[DFT-LDA] Hf0.5Zr0.5O2, orthorhombic Pbca, antipolar, V_O site fraction 1.56%, uncompensated, clamped to the polar phase's (001) plane at 0% biaxial strain, in its own lowest orientation, one quasi-random Hf16Zr16O63 cell (remark: not checked against measurements): shortest lattice parameter of the pseudocubic cell = 4.970 Å, intermediate pseudocubic lattice constant = 4.997 Å, longest pseudocubic lattice constant = 5.197 Å
[PBE0-D3(BJ)//ωB97X-D3(BJ)] post-reactive complex for WO2Cl2 + Al(C2H5)3 → WO2(C2H5)Cl + Al(C2H5)2Cl (ligand exchange, gas phase), singlet (remark: not checked against measurements): ΔH(298 K) relative to separated reactants = -189.7 kJ mol⁻¹
[DFT-LDA] polar orthorhombic (Pca21) ZrO2 with Ce on 6.25% of the cation sites, (111) film at +1% biaxial strain, one quasi-random Zr30Ce2O64 cell, uniform polarization reversal with oxygen crossing the cation planes, through Pbcm (remark: not checked against measurements): polarization switching barrier = 143.7 meV per formula unit, E_reversed − E_initial (dopants fixed in place) = -3.0 meV per formula unit, half the switched polarization along c = 69.8 μC/cm2
[RPBE] TiO2 (space group #136), rutile-type structure, in shear on (110) along [001], other stresses relaxed: shear force per unit deformed area at 1.4% shear strain = 1.56 GPa
[transition-state theory on HSE06-D3(BJ)//r²SCAN+rVV10] H-terminated Ge(100)-(2×1) (one H per dimer atom), etch step (*Ge)2(*GeH)GeF + HF(g) + H2O(g) → (*Ge)2GeF2 + *GeH2 + H2O(g) (HF breaking the Ge-Ge dimer bond, with H2O as the proton's relay), 1.28 nm² cell (remark: r2SCAN+rVV10 missed its lab check on barriers): log10 of the rate constant in s⁻¹ for reaction from the adsorbed state at 25 °C = -11.3, log10 of the rate constant in s⁻¹ for reaction from the adsorbed state at 250 °C = -1.3, log10 of the rate constant in s⁻¹ for reaction from the adsorbed state at 600 °C = 4.1
[HSE06 on r²SCAN geometries] amorphous oxide of In and Ga in the atomic ratio 3:1, Ga atom (neighbours O at 1.84, 1.87, 1.91, 2.01 and 2.10 Å; nearest metal In at 3.04 Å; 2.38 Å from the defect) at an O vacancy (charge +2; the missing O was bonded to 3 In and 1 Ga; nearest metals In at 2.1 Å, Ga at 2.4 Å, In at 2.5 Å, In at 2.7 Å and Ga at 3.3 Å) (remark: such values missed their lab check; a learned potential made the glass): ⁷¹Ga QCC (C_Q) = -18.9 MHz, electric field gradient asymmetry parameter = 0.56
[r²SCAN] amorphous In-Ga-Zn oxide (In:Ga:Zn = 3:2:1), O atom (bonded to 2 Ga and 1 Zn; 3.22 Å from the defect) at interstitial H (charge -1; as a hydroxyl; nearest metals In at 2.6 Å, Ga at 2.6 Å, In at 2.6 Å, In at 2.6 Å and Ga at 2.9 Å) (remark: such values missed their lab check; a learned potential made the glass; it may ionize in a larger cell; metals trap two of the electrons, and in HSE06 such forms are almost never as stable as charge +1): nuclear quadrupole coupling constant C_Q of ¹⁷O = 5.70 MHz, electric field gradient asymmetry parameter = 0.68
[r²SCAN] t-Hf0.5Zr0.5O2 (P42/nmc), clamped to the polar phase's (101) plane at +2% biaxial strain, in its own lowest orientation, one quasi-random Hf16Zr16O64 cell (remark: not checked against measurements; the tetragonal cell is distorted, and is tetragonal only on average): computed energy gap = 4.83 eV